Calculations on r-TiO2 (rutile phase) ((111) film at +0.5% biaxial strain, space group C2, the ideal rutile cell's axes a ≤ b, single domain at 0 K and fixed strain) with GGA-PBEsol (remark: the same calculation in r2SCAN+rVV10 missed its lab check; its symmetry isn't settled; undoped rutile TiO2 comes out much too soft) yield a minimum principal static relative permittivity of 221, a principal static dielectric constant ε2 (ε1 ≤ ε2 ≤ ε3) of 256 and a static dielectric constant κ along the highest-permittivity principal axis of 830.